DFT results

PBEsol gives orthorhombic LaScO3 [Pnma] (+3% uniaxial strain along [001]) an E_strained − E_unstrained of 7.751 meV atom⁻¹ and a uniaxial normal stress (compression negative) of 6.520 GPa.
PBE gives ordered Sn0.5Ge0.25Si0.25 [Pmm2, no. 25] (remark: doubtful) a N(E) within ~0.2 eV of EF of 0.053 states/eV per atom.
WC predicts that one-dimensional long-period superstructure Cu3Pd [P4/mmm, no. 123] (at 3 GPa) has a N(E) within ~0.4 eV of EF of 0.301 states/eV per atom.
PBEsol gives Sr2TiGeO6 [Fm-3m] (on the lattice of Sr2ZrGeO6) a ⟨dNN⟩ of 2.128 Å and an average nearest-neighbor distance at the 6-coordinate Ti site of 2.003 Å.